Ti-site Fe dopant–oxygen vacancy complex at the 180° (110) domain wall in tetragonal PbTiO3, a, b clamped (SrTiO3), charge +1, sites (0.5, 0.5, 0.5) and (0.5, 0.5, 0) of the non-polar high-symmetry parent cell, one defect per 91 Å² of wall area by HSE06 on r2SCAN+rVV10 geometries (remark: not checked against measurements; the wall slides freely from some places; uncorrected for its images' field, which can attract the wall; may not be converged with the cell's length) → highest overall climb for the wall to pass the defect (easier direction) 0.634 eV, highest overall climb for the wall to pass the defect (harder direction) 0.991 eV
tetragonal SrTiO3 in I4/mcm, substitutional platinum on the titanium site, charge +1, spin 1/2, about C1 symmetry, nucleus: Sr with 12 O at 2.64 to 2.86 Å, 3.38 Å from the atom with the most spin by DD-PBE0 on HSE06 geometries (remark: some of the distortion may be the host's own; the isotropic part lacks core polarization) → isotropic ⁸⁷Sr hyperfine coupling a -0.95 MHz, axial ⁸⁷Sr hyperfine coupling b (A∥ = a + 2b) -0.38 MHz
wurtzite AlN, substitutional iridium on the aluminum site, net magnetization 1 μB (q = +1), 2 μB (q = 0) by DFT (r2SCAN) → mass-weighted displacement ΔQ between the charge states (+1/0) 1.42 amu^½ Å, largest displacement of an atom between the charge states (+1/0) 0.11 Å
reaction of Al(N(CH3)2)3* with NiCl2* to form Al(N(CH3)2)3Cl* and NiCl* on Al-terminated Ni2Al3(10-11) by harmonic transition-state theory on r2SCAN+rVV10//rev-vdW-DF2 (remark: the same calculation in rev-vdW-DF2 missed its lab check on barriers) → log10 of the forward rate constant in s⁻¹ (200 °C, per site at unit coverages) -2.2, log10 of the forward rate constant in s⁻¹ (300 °C, per site at unit coverages) 0.2, log10 of the forward rate constant in s⁻¹ (400 °C, per site at unit coverages) 1.9, log10 of the backward rate constant in s⁻¹ (300 °C, per site at unit coverages) 4.1
CoAl in Pm-3m, argon interstitial migration by r2SCAN+rVV10 on rescaled r2SCAN geometries (remark: not checked against measurements; run without spin, though r2SCAN would give the crystal moments; the small cell strains the interstitial, raising its energy; the small cell strains the saddle, raising its energy) → migration barrier for diffusion in three dimensions (without zero-point energy) 0.27 eV, migration barrier for diffusion in three dimensions (with zero-point energy from r2SCAN) 0.25 eV
(-111)-oriented monoclinic HfO2 after surface hydroxylation (2.3 × 10¹⁴ terminal and 2.3 × 10¹⁴ bridging OH groups/cm²), surface Hf atom (bonded to 6 O, and to O of the adsorbate; 1.8 Å below the adsorbate-free surface's top heavy atom) beside the adsorbed product of the step O-Ta(NtBu)(NEt2)2* + H2O → O-Ta(NtBu)(NEt2)(OH)* + HNEt2 (earlier: Ta(NtBu)(NEt2)3 binds at O-H and loses NEt2 as HNEt2), coverage 0.76 × 10¹⁴ cm⁻² by r2SCAN+rVV10 (remark: the product may have lower forms) → shortest bond length Hf-O 2.04 Å, longest bond length Hf-O 2.27 Å, bond length Hf-O (to the adsorbate) 2.22 Å
amorphous In-Ga-O with In:Ga = 2:1, In atom (bonded to 5 O; 3.05 Å from the defect) at an O vacancy holding one H (charge +1; as H on metal; the missing O was bonded to 2 In and 1 Ga; nearest metals Ga at 1.9 Å, In at 2.1 Å, In at 2.4 Å, Ga at 3.0 Å and In at 3.1 Å) by DFT (r2SCAN) (remark: such values missed their lab check, which had only other elements; a learned potential made the glass) → quadrupole coupling C_Q of ¹¹⁵In -178 MHz, field-gradient asymmetry η 0.41
diffusion of the pair of substitutional Ag and a vacancy on Si sites in bulk C11b WSi2 by DFT (r2SCAN) (remark: not checked against measurements) → migration barrier 0.82 eV
a shorted capacitor of polar (Pca21) Hf0.5Zr0.5O2 (001) between O-ended RuO2(100) electrodes, 8 cation planes thick, ordered alloy, rutile RuO2 strained to fit the film, abrupt single-domain model, polarization counted from cubic fluorite, with 1/2 N added for each outermost cation at its top interface, polarized away from the top interface by r2SCAN+rVV10 (remark: not checked against measurements; sensitive to spin) → electric displacement field in the film's middle 35.3 μC/cm²
reaction MoO2Cl2* → MoOCl2* + O* on Si-terminated Mo3Si(110) precovered with 3.7 N(CH3)2 per nm², A = 1.35 nm² by RPBE//rev-vdW-DF2 (remark: the layer rearranges into a higher form than its reference, and a lower one may exist; the search may have missed a lower arrangement of the layer; the reactant is unbound in this method, so this means little) → activation barrier from the adsorbed reactant 0.50 eV
wurtzite GaN in P63mc, interstitial Fe, net spin 5 μB at charge +3 and 4 μB at charge +2 by HISS (remark: such values missed their lab check) → emission width at 0 K (electron capture at charge +3) 0.42 eV
single Mo interstitial in low-density amorphous SiO2, net charge 0, mean of per-cell minimum-energy sites by PBEsol on r2SCAN geometries (remark: not checked against measurements; the glass is a bond-switching model) → solution energy (against bulk Mo) 5.61 eV, solution energy (against a free Mo atom) -1.50 eV
bare GaAs(110) with an in-plane strain of +3.0%, reaction AsH3(g) → AsH2* + H* (dissociative adsorption; AsH2 goes to the Ga atom and H to the As atom) at two bonded surface atoms (bare Ga and bare As), surface supercell of 1.44 nm² by RPBE//r2SCAN+rVV10 (remark: r2SCAN+rVV10 missed its lab check on barriers) → activation barrier (from the adsorbed state) 1.10 eV, transition-state energy (relative to the separated reactants) 1.03 eV, reverse barrier 1.23 eV
Ag in Fm-3m, substrate-free layer, 0.71 nm thick, parallel to the (111) plane, 3-atomic-layer slab, ordered Cl adsorption on the top side at a coverage of 6.9 × 10¹⁴ atoms/cm², conduction along [10-1] at 300 K by RPBE on rescaled r2SCAN geometries (remark: not checked against measurements; the adsorbed atoms are so close that they probably repel and overlap) → ballistic conductance per width (Fermi level shifted by -0.2 eV) 6.01 G₀/nm, ballistic conductance per width (Fermi level shifted by -0.1 eV) 5.80 G₀/nm, ballistic conductance per width (Fermi level shifted by +0.1 eV) 5.36 G₀/nm, ballistic conductance per width (Fermi level shifted by +0.2 eV) 5.42 G₀/nm
amorphous In-Ga-Zn oxide (In:Ga:Zn = 2:1:3), O atom (bonded to 1 In, 1 Ga and 2 Zn; 2.64 Å from the defect) at an O vacancy holding one H (charge -1; as H on metal; the missing O was bonded to 2 In and 1 Ga; nearest metals In at 1.9 Å, Ga at 1.9 Å, In at 2.4 Å, Zn at 2.6 Å and Zn at 3.3 Å) by DFT (r2SCAN) (remark: such values missed their lab check; a learned potential made the glass; it may ionize in a larger cell; metals trap two of the electrons, and in HSE06 such forms are almost never as stable as charge +1; the sign means little, as η is near 1) → quadrupole coupling C_Q of ¹⁷O 3.76 MHz, field-gradient asymmetry η 0.97
β-Ga2O3 in C2/m, Re on Ga's site, on the Ga site with 4 O neighbours at a mean 1.84 Å, net spin 0 μB at charge +4 and 1 μB at charge +3, in a metastable form at charge +3 by hybrid DFT (HSE06) (remark: such energies were too low in their lab check) → vertical emission energy if radiative (electron capture at charge +4) 1.55 eV
wurtzite BeO in P63mc, B on Be's site, charge -1, atom: O with 1 B at 1.53 Å and 3 Be at 1.62 to 1.81 Å, 1.5 Å from the defect by PBEsol ΔSCF on r2SCAN geometries (remark: such values missed their lab check) → core-level O 1s binding-energy shift (relative to the perfect crystal) -0.57 eV
amorphous InGaZnO4 of low density (5.24 g/cm³), O atom (bonded to 2 In and 1 Zn; 2.77 Å from the defect) at an O vacancy with one H 2.4 Å away (charge -1; as H on metal; the missing O was bonded to 1 Ga and 2 Zn; the metals nearest to the vacant site are Zn at 1.5 Å, Ga at 1.6 Å, Zn at 1.6 Å, Zn at 3.5 Å and Ga at 3.6 Å) by DFT (r2SCAN) (remark: not checked against measurements; a learned potential made the glass; metals trap two of the electrons, and in HSE06 such forms are almost never as stable as charge +1; without the cell's charged background, about 0.2 eV higher per unit of positive charge; with the core hole its sign may differ) → initial-state O 1s binding-energy shift (relative to its element's mean in the defect-free film) -0.33 eV, initial-state O 1s binding-energy shift (relative to the same atom without the defect) -0.07 eV
Si2Cl6(ads) on (Co,Si)-terminated CoSi(100) (Si precoverage = 13.7 atoms/nm²), A = 1.17 nm² by RPBE//rev-vdW-DF2 (remark: the same calculation in rev-vdW-DF2 missed its lab check on clean surfaces; an adsorbed state may be short-lived; it binds differently on the clean surface) → change in adsorption energy from the clean surface (positive if weaker) 0.28 eV
gaseous InCl(NEt2), name: chloro(diethylamido)indium by binary-encounter-Bethe (BEB) theory on Hartree-Fock orbitals with an ωB97M-V threshold (remark: this method missed its lab check) → peak total electron-impact ionization cross section 19.9 Å²
bare β-Si3N4(0001), F atom (bonded to Si of the surface; one of 3 alike) of reacted NF3 (split into N (on N) and 3 × F (on Si)), coverage 0.67 per nm² by HSE06 ΔSCF on r2SCAN+rVV10 geometries (remark: its lab check passed, but had no case like this; the surface is metastable, as it has a lower form; other products may be lower) → core-level F 1s binding energy (from the vacuum level of the adsorbate-free surface, calibrated to one measured line) 691.43 eV
a free-standing (101) film of 6 cation layers cut from anatase (I41/amd) TiO2, 2×1 cell, bare, doped with 1 N for O and 1 F for O per 39 Å² cell, dopants in the second cation layer by LDA on r2SCAN+rVV10 geometries (remark: the same calculation in r2SCAN+rVV10 missed its lab check) → segregation energy from the film's middle (negative if favorable) 0.031 eV per N
CH3CH2CH2CH3* on Ir(100) by RPBE//rev-vdW-DF2 (remark: the same calculation in rev-vdW-DF2 missed its lab check) → adsorption energy (negative if bound) 0.28 eV, formation energy (against CH4(g) and H2(g)) 2.66 eV
α-cristobalite SiO2(101) with 4.9 single silanols per nm², reaction O-SiF3* + H2O → O-SiF2(OH)* + HF (co-reactant's ligand exchange; following O-H* + SiF4 → O-SiF3* + HF; the grafted Si is bonded to one O of the surface), 1.63 nm² cell by HSE06-D3(BJ)//r2SCAN+rVV10 with a CCSD(T) cluster correction (remark: not checked against measurements) → adsorption energy before reaction (negative if bound) -0.73 eV, reaction energy (from the separated reactants to the separated products) 0.15 eV, reaction energy (from the separated reactants to the adsorbed products, before desorption) -0.46 eV, desorption energy of the gaseous product 0.61 eV